Calculated properties

Task: estimate the HSE06 result for Au at an interstitial site (Au_i) in α-quartz silica (charge 0, spin 1/2, about C1 symmetry, nucleus: O with 2 Si at 1.63 to 1.64 Å and 1 Au at 2.33 Å, 2.33 Å from the atom with the most spin) (remark: this charge is never the stable one).
Answer: ¹⁷O hyperfine coupling (Axx + Ayy + Azz)/3 -39.2 MHz, axial component of the ¹⁷O hyperfine tensor, (A∥ − A_iso)/2 -5.83 MHz, ¹⁷O NQCC -5.31 MHz, asymmetry parameter of the electric-field-gradient (EFG) tensor 0.64, spin-up minus spin-down electron count in the atom's Voronoi cell 0.040 electrons and Ns↑ − Ns↓ in the atom's PAW sphere 0.004 electrons

Task: estimate the DD-PBE0 on HSE06 geometries result for the F-N pair (FO–NO) in bixbyite indium oxide (charge +1, spin 1/2, about C1 symmetry, nucleus: O with 4 In at 2.11 to 2.26 Å, 2.91 Å from the atom with the most spin).
Answer: ¹⁷O hyperfine coupling (Axx + Ayy + Azz)/3 -7.50 MHz, axial component of the ¹⁷O hyperfine tensor, (A∥ − A_iso)/2 -7.16 MHz, ¹⁷O NQCC -2.33 MHz and spin-up minus spin-down electron count in the atom's Voronoi cell 0.037 electrons